zinc-blende AlP, point defect Ge_Al, charge +1, no free-carrier scattering, 1e20 defects/cm³ | HSE06 (partly with r2SCAN force constants) + T-matrix and Boltzmann transport (remark: the same calculation in r2SCAN missed its lab check on dopants that give free carriers) | average mass-only phonon-defect scattering rate at 1 THz: 0.11 ns⁻¹ | average mass-only phonon-defect scattering rate at 1.5 THz: 0.71 ns⁻¹ | average mass-only phonon-defect scattering rate at 2 THz: 3.4 ns⁻¹ | average mass-only phonon-defect scattering rate at 3 THz: 73 ns⁻¹ | average mass-only phonon-defect scattering rate at 4 THz: 67 ns⁻¹ | average mass-only phonon-defect scattering rate at 6 THz: 38 ns⁻¹
diamond-cubic Ge (space group Fd-3m, No. 227), point defect In_Ge, charge -1, no free-carrier scattering, 1e20 defects/cm³ | r2SCAN + T-matrix and Boltzmann transport (remark: this method missed its lab check on dopants that give free carriers) | average mass-only phonon-defect scattering rate at 0.5 THz: 0.0038 ns⁻¹ | average mass-only phonon-defect scattering rate at 1 THz: 0.075 ns⁻¹ | average mass-only phonon-defect scattering rate at 1.5 THz: 0.64 ns⁻¹ | average mass-only phonon-defect scattering rate at 2 THz: 6.6 ns⁻¹ | average mass-only phonon-defect scattering rate at 3 THz: 7.1 ns⁻¹ | average mass-only phonon-defect scattering rate at 4 THz: 2.5 ns⁻¹
rutile SnO2 (space group P42/mnm), V on Sn's site, charge +1, no free-carrier scattering, 1e20 defects/cm³ | PBEsol (partly with r2SCAN force constants) + T-matrix and Boltzmann transport (remark: the same calculation in r2SCAN missed its lab check on dopants that give free carriers; the change in the bonds probably reaches beyond the atoms calculated) | average mass-only phonon-defect scattering rate at 1.5 THz: 0.29 ns⁻¹ | average mass-only phonon-defect scattering rate at 2 THz: 1.0 ns⁻¹ | average mass-only phonon-defect scattering rate at 3 THz: 7.5 ns⁻¹ | average mass-only phonon-defect scattering rate at 4 THz: 29 ns⁻¹ | average mass-only phonon-defect scattering rate at 6 THz: 34 ns⁻¹ | average mass-only phonon-defect scattering rate at 8 THz: 60 ns⁻¹
beta-Ga2O3 (space group C2/m, No. 12), point defect Ge_Ga, tetrahedral Ga site, charge +1, no free-carrier scattering, 1e20 defects/cm³ | HSE06 (partly with r2SCAN force constants) + T-matrix and Boltzmann transport (remark: the same calculation in r2SCAN missed its lab check on dopants that give free carriers; the longest shear waves are probably too slow) | average mass-only phonon-defect scattering rate at 1 THz: 0.00014 ns⁻¹
bixbyite In2O3 (space group Ia-3, No. 206), point defect Be_In, C2-symmetric In site, charge -1, Be relaxed off the site, no free-carrier scattering, 1e20 defects/cm³ | r2SCAN + T-matrix and Boltzmann transport (remark: this method missed its lab check on dopants that give free carriers) | average mass-only phonon-defect scattering rate at 0.5 THz: 0.013 ns⁻¹ | average mass-only phonon-defect scattering rate at 1 THz: 0.19 ns⁻¹ | average mass-only phonon-defect scattering rate at 1.5 THz: 0.88 ns⁻¹ | average mass-only phonon-defect scattering rate at 2 THz: 2.5 ns⁻¹ | average mass-only phonon-defect scattering rate at 3 THz: 11 ns⁻¹ | average mass-only phonon-defect scattering rate at 4 THz: 35 ns⁻¹
tetragonal GeO2, point defect Sb_Ge, charge +1, no free-carrier scattering, 1e20 defects/cm³ | PBEsol (partly with r2SCAN force constants) + T-matrix and Boltzmann transport (remark: the same calculation in r2SCAN missed its lab check on dopants that give free carriers) | average mass-only phonon-defect scattering rate at 1.5 THz: 0.10 ns⁻¹ | average mass-only phonon-defect scattering rate at 2 THz: 0.36 ns⁻¹ | average mass-only phonon-defect scattering rate at 3 THz: 3.2 ns⁻¹ | average mass-only phonon-defect scattering rate at 4 THz: 27 ns⁻¹ | average mass-only phonon-defect scattering rate at 6 THz: 23 ns⁻¹ | average mass-only phonon-defect scattering rate at 8 THz: 13 ns⁻¹
w-AlN, point defect Gd_Al, neutral, 1e20 defects/cm³ | PBEsol (partly with r2SCAN force constants) + T-matrix and Boltzmann transport (remark: the same calculation in r2SCAN missed its lab check) | average mass-only phonon-defect scattering rate at 2 THz: 5.5 ns⁻¹ | average mass-only phonon-defect scattering rate at 3 THz: 82 ns⁻¹ | average mass-only phonon-defect scattering rate at 4 THz: 470 ns⁻¹ | average mass-only phonon-defect scattering rate at 6 THz: 81 ns⁻¹ | average mass-only phonon-defect scattering rate at 8 THz: 65 ns⁻¹ | average mass-only phonon-defect scattering rate at 12 THz: 70 ns⁻¹
wurtzite ZnO, point defect La_Zn, charge +1, no free-carrier scattering, 1e20 defects/cm³ | PBEsol (partly with r2SCAN force constants) + T-matrix and Boltzmann transport (remark: the same calculation in r2SCAN missed its lab check on dopants that give free carriers) | average mass-only phonon-defect scattering rate at 1.5 THz: 2.3 ns⁻¹ | average mass-only phonon-defect scattering rate at 2 THz: 16 ns⁻¹ | average mass-only phonon-defect scattering rate at 3 THz: 24 ns⁻¹ | average mass-only phonon-defect scattering rate at 4 THz: 18 ns⁻¹
4H-SiC (space group P63mc, No. 186), point defect Fe_Si, 4H polytype, hexagonal (h) Si site, charge +1, 1 unpaired electron, no free-carrier scattering, 1e20 defects/cm³ | r2SCAN + T-matrix and Boltzmann transport (remark: this method missed its lab check on dopants that give free carriers; leaves out scattering by the defect's spin or reorientation) | average mass-only phonon-defect scattering rate at 2 THz: 0.076 ns⁻¹ | average mass-only phonon-defect scattering rate at 3 THz: 0.44 ns⁻¹ | average mass-only phonon-defect scattering rate at 4 THz: 1.8 ns⁻¹ | average mass-only phonon-defect scattering rate at 6 THz: 22 ns⁻¹ | average mass-only phonon-defect scattering rate at 8 THz: 100 ns⁻¹ | average mass-only phonon-defect scattering rate at 12 THz: 46 ns⁻¹
m-HfO2, point defect W_Hf, charge +2, no free-carrier scattering, 1e20 defects/cm³ | HSE06 (partly with r2SCAN force constants) + T-matrix and Boltzmann transport (remark: the same calculation in r2SCAN missed its lab check on dopants that give free carriers; the change in the bonds probably reaches beyond the atoms calculated; the host's anharmonic force constants fit less well than usual) | average mass-only phonon-defect scattering rate at 1.5 THz: 0.0012 ns⁻¹ | average mass-only phonon-defect scattering rate at 2 THz: 0.0047 ns⁻¹ | average mass-only phonon-defect scattering rate at 3 THz: 0.044 ns⁻¹ | average mass-only phonon-defect scattering rate at 4 THz: 0.13 ns⁻¹ | average mass-only phonon-defect scattering rate at 6 THz: 0.16 ns⁻¹ | average mass-only phonon-defect scattering rate at 8 THz: 0.061 ns⁻¹
rock-salt MgO, point defect P_Mg, charge +1, no free-carrier scattering, 1e20 defects/cm³ | HSE06 (partly with r2SCAN force constants) + T-matrix and Boltzmann transport (remark: the same calculation in r2SCAN missed its lab check on dopants that give free carriers) | average mass-only phonon-defect scattering rate at 2 THz: 0.0072 ns⁻¹ | average mass-only phonon-defect scattering rate at 3 THz: 0.041 ns⁻¹ | average mass-only phonon-defect scattering rate at 4 THz: 0.16 ns⁻¹ | average mass-only phonon-defect scattering rate at 6 THz: 1.5 ns⁻¹ | average mass-only phonon-defect scattering rate at 8 THz: 15 ns⁻¹ | average mass-only phonon-defect scattering rate at 12 THz: 5.0 ns⁻¹
bromellite (BeO), point defect P_O, charge -1, no free-carrier scattering, 1e20 defects/cm³ | PBEsol (partly with r2SCAN force constants) + T-matrix and Boltzmann transport (remark: the same calculation in r2SCAN missed its lab check on dopants that give free carriers; the change in the bonds probably reaches beyond the atoms calculated) | average mass-only phonon-defect scattering rate at 3 THz: 0.16 ns⁻¹ | average mass-only phonon-defect scattering rate at 4 THz: 0.57 ns⁻¹ | average mass-only phonon-defect scattering rate at 6 THz: 4.2 ns⁻¹ | average mass-only phonon-defect scattering rate at 8 THz: 25 ns⁻¹ | average mass-only phonon-defect scattering rate at 12 THz: 36 ns⁻¹ | average mass-only phonon-defect scattering rate at 16 THz: 42 ns⁻¹
wurtzite InN (space group P63mc), As on In's site, charge +2, no free-carrier scattering, 1e20 defects/cm³ | PBEsol (partly with r2SCAN force constants) + T-matrix and Boltzmann transport (remark: the same calculation in r2SCAN missed its lab check on dopants that give free carriers; the host's gap nearly or wholly closes in this functional) | average mass-only phonon-defect scattering rate at 0.5 THz: 0.0026 ns⁻¹ | average mass-only phonon-defect scattering rate at 1 THz: 0.041 ns⁻¹ | average mass-only phonon-defect scattering rate at 1.5 THz: 0.21 ns⁻¹ | average mass-only phonon-defect scattering rate at 2 THz: 0.74 ns⁻¹ | average mass-only phonon-defect scattering rate at 3 THz: 7.8 ns⁻¹ | average mass-only phonon-defect scattering rate at 4 THz: 17 ns⁻¹
zinc-blende GaSb, point defect P_Ga, neutral, 1e20 defects/cm³ | PBEsol (partly with r2SCAN force constants) + T-matrix and Boltzmann transport (remark: the same calculation in r2SCAN missed its lab check; rough, as its electronic state depends on the k-points; the host's gap nearly or wholly closes in this functional; the force constants are rough) | average mass-only phonon-defect scattering rate at 0.5 THz: 0.0070 ns⁻¹ | average mass-only phonon-defect scattering rate at 1 THz: 0.17 ns⁻¹ | average mass-only phonon-defect scattering rate at 1.5 THz: 2.9 ns⁻¹ | average mass-only phonon-defect scattering rate at 2 THz: 6.8 ns⁻¹ | average mass-only phonon-defect scattering rate at 3 THz: 1.0 ns⁻¹
zinc-blende AlSb, point defect Sn_Sb, charge -1, no free-carrier scattering, 1e20 defects/cm³ | HSE06 (partly with r2SCAN force constants) + T-matrix and Boltzmann transport (remark: the same calculation in r2SCAN missed its lab check on dopants that give free carriers; the change in the bonds probably reaches beyond the atoms calculated) | average mass-only phonon-defect scattering rate at 0.5 THz: 4e-05 ns⁻¹ | average mass-only phonon-defect scattering rate at 1 THz: 0.00080 ns⁻¹ | average mass-only phonon-defect scattering rate at 1.5 THz: 0.0078 ns⁻¹ | average mass-only phonon-defect scattering rate at 2 THz: 0.048 ns⁻¹ | average mass-only phonon-defect scattering rate at 3 THz: 0.083 ns⁻¹
zinc-blende GaAs (space group F-43m), Ru on Ga's site, charge +1, no free-carrier scattering, 1e20 defects/cm³ | PBEsol (partly with r2SCAN force constants) + T-matrix and Boltzmann transport (remark: the same calculation in r2SCAN missed its lab check on dopants that give free carriers; from a small supercell, whose images affect the defect strongly) | average mass-only phonon-defect scattering rate at 0.5 THz: 0.0029 ns⁻¹ | average mass-only phonon-defect scattering rate at 1 THz: 0.066 ns⁻¹ | average mass-only phonon-defect scattering rate at 1.5 THz: 0.86 ns⁻¹ | average mass-only phonon-defect scattering rate at 2 THz: 6.9 ns⁻¹ | average mass-only phonon-defect scattering rate at 3 THz: 5.3 ns⁻¹ | average mass-only phonon-defect scattering rate at 4 THz: 1.4 ns⁻¹